DFT results

bismuth disulfide in C2/m / r²SCAN+rVV10 / electron effective mass: 0.36 m_e
TlHgO in C2/m / r²SCAN+rVV10 / electron effective mass: 0.23 m_e
Rb₂AgPu₃O₁₂ in R3̄m / r²SCAN / electron effective mass: 2.10 m_e
RbZnInO₃ in P2₁/m / r²SCAN / electron effective mass: 0.37 m_e
CsH₃As₄O₁₂ in P1 / r²SCAN / electron effective mass: 0.59 m_e
KTl2UCl6 in C2/m / r²SCAN+U / electron effective mass: 0.68 m_e
KGaH3BP2O10 in C2/c / r²SCAN / electron effective mass: 0.54 m_e
ZrTiS₄ in C2/m / r²SCAN+rVV10 / electron effective mass: 0.77 m_e